crystal; symmetry; system; observed; method; remark; result
Zr3Ag4Ge2; No. 189; -; -; PET-OMat-S (machine-learned potential); -; volume 18.9 Å³/atom
ordered Mg0.5Zn0.5Cl2; No. 115; +2% uniaxial deformation along [110]; -; r²SCAN+D3(BJ); doubtful; hole mass (harmonic mean over directions) 1.779 m_e
NaCsGeF6; No. 216; in the NaTlGeF6 lattice; -; DFT-PBEsol; -; lowest optical phonon at the zone centre (negative if imaginary) 100.1 cm⁻¹
titanium disulphide; No. 164; -; -; DFT-PBE; -; mean Fermi velocity 3.357 10⁵ m/s
Pt4Ni4Ge3Ti5; No. 6; -; -; RPBE; doubtful: it includes the strain energy of another functional's geometry; formation energy -0.55 eV/atom
Mg4CBr4; No. 139; under an applied pressure of 1.5 GPa; -; HSE06@PBE; -; calculated band gap 1.89 eV
Zr2WMoN4; No. 8; -1% (001) biaxial strain; -; DFT-PBEsol; -; volume 10.8 Å³/atom
GeHf2O6; No. 21; biaxially strained by +1.5% in the (100) plane, cell otherwise fixed; -; DFT-PBEsol; -; "energy relative to the unstrained cell 5.278 meV/atom; mean in-plane stress, positive in tension 2.531 GPa"
In2PBr; No. 187; -; -; rev-vdW-DF2; -; volume 35.6 Å³/atom
Ru2NbN3; No. 164; -; -; optB88-vdW; doubtful; density of states within about 0.2 eV of the Fermi level 0.295 states/eV per atom
CuAu-I-type PtMn; -; -; ordered moment 4.3 μB (tetragonal, for Mn, 290 K); DFT-PBEsol; doubtful: the run may have ended in a false, metastable or unconverged electronic or spin state; "density of states within about 0.4 eV of the Fermi level 0.653 states/eV per atom; largest spin moment on one atom 3.351 μB"
MnNiP2S6; No. 5; -2.4% (001) biaxial strain; -; DFT (LDA); -; "largest spin moment on one atom 3.807 μB; energy relative to the unstrained cell 11.78 meV/atom; mean in-plane stress, positive in tension -4.695 GPa"